With PET-OMat-S (machine-learned potential), we obtain for MgCd2Be2Te5 [I-4m2, no. 119] (+2.25% shear strain between [001] and [110]) an energy relative to the unstrained structure of 1.024 meV per atom and a shear stress σs of 0.486 GPa.
With LDA, we obtain for Ga3AlAs2Sb2 [Pmm2, no. 25] (+1.6% biaxial strain in the (100) plane) an energy relative to the unstrained structure of 4.659 meV per atom and a half-trace of the in-plane stress tensor (compression negative) of 1.762 GPa.
With MACE-MPA-0 (machine-learned potential), we obtain for CdZnSSe [Pmm2, no. 25] (+2.4% biaxial strain in the (001) plane) an energy relative to the unstrained structure of 4.373 meV per atom and a half-trace of the in-plane stress tensor (compression negative) of 1.158 GPa.
Calculations on In2Se5S [P1, no. 1] (-1% uniaxial strain along [001]) with r2SCAN+D3(BJ) yield an energy relative to the unstrained structure of 0.251 meV per atom and a uniaxial stress σ (positive in tension) of -0.289 GPa.
Calculations on SiC [Imm2] (+2.25% biaxial strain in the (010) plane, other dimensions held) with CHGNet 0.3.0 (machine-learned potential) yield an energy relative to the unstrained structure of 16.50 meV per atom and a half-trace of the in-plane stress tensor (compression negative) of 10.04 GPa.
Calculations on half-Heusler TaIrGe (+2.4% biaxial strain in the (110) plane, other dimensions held) with PBEsol yield an energy relative to the unstrained structure of 27.92 meV per atom and a half-trace of the in-plane stress tensor (compression negative) of 10.49 GPa.
With r2SCAN+D3(BJ)+SOC, we obtain for BaCa4Cd [P4/mmm, no. 123] (+3% biaxial strain in the (001) plane) (remark: doubtful) an energy relative to the unstrained structure of 5.357 meV per atom.
Calculations on Mg2Zn2STe3 [Pmm2, no. 25] (+3% uniaxial strain along [100]) with PBEsol+U yield an energy relative to the unstrained structure of 3.630 meV per atom and a uniaxial stress σ (positive in tension) of 1.436 GPa.
With r2SCAN, we obtain for rutile GeO2 [P42/mnm, no. 136] (-0.8% uniaxial strain along [001]) an energy relative to the unstrained structure of 0.921 meV per atom and a uniaxial stress σ (positive in tension) of -3.732 GPa.
With SevenNet-l3i5+D3(BJ) (machine-learned potential), we obtain for CaZr2TeO8 [Cmmm, no. 65] (+1.5% biaxial strain in the (001) plane) an energy relative to the unstrained structure of 5.189 meV per atom and a half-trace of the in-plane stress tensor (compression negative) of 4.182 GPa.
With r2SCAN+D3(BJ)-ATM, we obtain for AgCuMgSnTe4 [I-4] (-1% uniaxial strain along [001]) an energy relative to the unstrained structure of 0.274 meV per atom and a uniaxial stress σ (positive in tension) of -0.276 GPa.
Calculations on HgZn4STe4 [R3m] (+0.5% uniaxial strain along [1-100]) with Stillinger-Weber (force field) yield an energy relative to the unstrained structure of 0.123 meV per atom and a uniaxial stress σ (positive in tension) of 0.281 GPa.
Calculations on Sc3Al2N5 [R-3m, no. 166] (+1% biaxial strain in the (0001) plane) with r2SCAN yield an energy relative to the unstrained structure of 3.529 meV per atom and a half-trace of the in-plane stress tensor (compression negative) of 5.476 GPa.
With r2SCAN, we obtain for Li3TaO4 [C2/m, no. 12] (+2% biaxial strain in the (001) plane, other dimensions held) an energy relative to the unstrained structure of 5.953 meV per atom and a half-trace of the in-plane stress tensor (compression negative) of 4.873 GPa.
With r2SCAN-L, we obtain for B2NP [I-42d] (-2% uniaxial strain along [100]) an energy relative to the unstrained structure of 5.034 meV per atom and a uniaxial stress σ (positive in tension) of -9.018 GPa.
With HSE06, we obtain for MgZnPb2As4 [I-4, no. 82] (-1.2% uniaxial strain along [100]) an energy relative to the unstrained structure of 0.795 meV per atom and a uniaxial stress σ (positive in tension) of -0.662 GPa.
Calculations on Na2GeBr2Cl2 [Cmmm, no. 65] (+3% uniaxial strain along [010]) with r2SCAN yield an energy relative to the unstrained structure of 2.351 meV per atom and a uniaxial stress σ (positive in tension) of 0.898 GPa.
Calculations on GaBP2 [P-4m2, no. 115] (+1.6% uniaxial strain along [100]) with PBEsol yield an energy relative to the unstrained structure of 2.396 meV per atom and a uniaxial stress σ (positive in tension) of 3.219 GPa.
Calculations on B3 AlP (+3.6% uniaxial strain along [111]) with r2SCAN yield an energy relative to the unstrained structure of 13.06 meV per atom and a uniaxial stress σ (positive in tension) of 5.654 GPa.
Calculations on wurtzite CdS (+3% uniaxial strain along [0001]) with PBEsol yield an energy relative to the unstrained structure of 4.527 meV per atom and a uniaxial stress σ (positive in tension) of 2.091 GPa.
Calculations on CsRbLiRhBr6 [P3m1, no. 156] (-1.5% biaxial strain in the (11-20) plane) with PET-OMAD-S (machine-learned potential) yield an energy relative to the unstrained structure of 1.137 meV per atom and a half-trace of the in-plane stress tensor (compression negative) of -0.415 GPa.
Calculations on delafossite CuAlO2 [R-3m, no. 166] (+3% biaxial strain in the (10-10) plane, other dimensions held) with PBEsol yield an energy relative to the unstrained structure of 26.42 meV per atom and a half-trace of the in-plane stress tensor (compression negative) of 13.56 GPa.
Calculations on wurtzite BP (+1.6% uniaxial strain along [0001], other dimensions held) with PBEsol yield an energy relative to the unstrained structure of 4.060 meV per atom and a uniaxial stress σ (positive in tension) of 7.088 GPa.
With r2SCAN, we obtain for Cd2HgS2Te [Imm2, no. 44] (-1.5% biaxial strain in the (010) plane) an energy relative to the unstrained structure of 3.190 meV per atom and a half-trace of the in-plane stress tensor (compression negative) of -1.193 GPa.